| crystal | system | theory | remark | result |
|---|---|---|---|---|
| bare CoSi2(111) slab whose topmost trilayer is Si–Co–Si | N atom (bonded to 2 C and Si, and to Si of the surface; one of 2 alike) of intact adsorbed SiH(NMe2)3, surface coverage 0.91 nm⁻² | r2SCAN ΔSCF on r2SCAN+rVV10 geometries | not checked against measurements; at best metastable, as a reacted form is lower | initial-state part of the N 1s shift (relative to N bonded to 2 C and Si in gaseous SiH(NMe2)3, after adding the adsorbate-free surface's work function) 4.22 eV |
| Ru(0001), with a full layer of H in fcc hollows | N atom (in C9H24NO3Si, which has no bond to the surface; bonded to 3 H and C; donating an H bond to O) of reacted (3-aminopropyl)triethoxysilane (turned into C9H24NO3Si (with H from the slab, with no bond to the surface)), coverage 0.63 per nm² | r2SCAN ΔSCF on r2SCAN+rVV10 geometries | not checked against measurements; other products may be lower | initial-state part of the N 1s shift (relative to N bonded to 2 H and C in gaseous APTES, after adding the adsorbate-free surface's work function) 4.76 eV |
| amorphous HfO2 with a surface OH density of 6.7 nm⁻² | N atom (bonded to N and O) of intact adsorbed N2O, surface coverage 0.84 nm⁻² | r2SCAN ΔSCF on r2SCAN+rVV10 geometries | not checked against measurements; one small patch, and a learned potential made the glass; functionals disagree widely | initial-state part of the N 1s shift (relative to N bonded to N and O in gaseous N2O) 0.29 eV |
| Ir(111) surface with a 1/4 ML (2×2) oxygen overlayer in fcc hollow sites | N atom (in C6H19N3Si; bonded to H, 2 C and Si) of reacted SiH(NMe2)3 (rearranged), surface coverage 0.98 nm⁻² | r2SCAN ΔSCF on r2SCAN+rVV10 geometries | not checked against measurements; other products may be lower | initial-state part of the N 1s shift (relative to N bonded to 2 C and Si in gaseous SiH(NMe2)3, after adding the adsorbate-free surface's work function) 4.90 eV |
| polar-oriented Al0.25Ga0.75N with Si3N4 overlayers | N atom (bonded to 3 Ga at 1.87 to 1.88 Å; 3.6 Å from the defect's centre; 0.8 Å into the Al0.25Ga0.75N from the interface at the N face (000-1) of Al0.25Ga0.75N) at a Si dangling bond (backed by three N) (charge 0; spin moment 1 μB; 1.0 Å into the amorphous Si3N4 from the interface at the N face (000-1) of Al0.25Ga0.75N) in a stack | PBEsol ΔSCF on HSE06 geometries | atoms' shifts narrowly missed their lab check; one small model of the interface | initial-state part of the N 1s shift (relative to the same atom without the defect) 0.01 eV; final-state (screening) part of the N 1s shift (relative to the same atom without the defect) -0.01 eV |
| bare W(110) | N atom (in C8H22MoN4; bonded to 2 C and Mo) of reacted Mo(NMe2)4 (split into C8H22MoN4 (on W) and 2 × H (on W)), coverage 0.88 per nm² | r2SCAN ΔSCF on r2SCAN+rVV10 geometries | not checked against measurements; other products may be lower | initial-state part of the N 1s shift (relative to N bonded to 2 C and Mo in gaseous Mo(NMe2)4, after adding the adsorbate-free surface's work function) 1.20 eV |
| TiN(111), with a full layer of NH in the places of the next N | N atom (in C6H18HfN3; bonded to 2 C and Hf; accepting an H bond from N; one of 3 alike) of the adsorbed product of the step N-H* + Hf(NMe2)4 → N-Hf(NMe2)3* + HNMe2, coverage 1.08 per nm² | r2SCAN ΔSCF on r2SCAN+rVV10 geometries | its lab check passed, but had no case like this; an idealized termination; the product may have lower forms | initial-state part of the N 1s shift (relative to the substrate's own line) -0.93 eV |
| bare Ge(100), with buckled dimers (p(2×2)) | N atom (in N2, which has no bond to the surface; bonded to N; one of 2 alike) of reacted N2O (split into N2 (with no bond to the surface) and O (on Ge)), coverage 0.78 per nm² | r2SCAN ΔSCF on r2SCAN+rVV10 geometries | not checked against measurements; other products may be lower | initial-state part of the N 1s shift (relative to N bonded to N in gaseous N2O) 0.58 eV |